## ordered NbAs0.125P0.875 in Amm2, #38
r2SCAN meta-GGA results
lattice constant a: 3.347 Å
lattice constant b: 6.722 Å
lattice constant c: 23.00 Å

## Sc3SbSe2 in C2/c, #15
r2SCAN meta-GGA results
lattice constant a: 6.867 Å
lattice constant b: 11.91 Å
lattice constant c: 6.861 Å

## CaOF in C2/m, N substituting for O, 1 in 8
HSE06 hybrid DFT results
lattice constant a: 6.460 Å
lattice constant b: 3.916 Å
lattice constant c: 6.364 Å
mean distance from the doped site to its nearest neighbour: 1.361 Å
change in volume per atom: 0.710 %

## MgZn4Se4Te in Imm2, #44
HSE06 hybrid DFT results
lattice constant a: 4.134 Å
lattice constant b: 4.135 Å
lattice constant c: 29.16 Å
density: 4.858 g/cm³
mean distance to the nearest neighbour: 2.510 Å
shortest distance between two atoms: 2.486 Å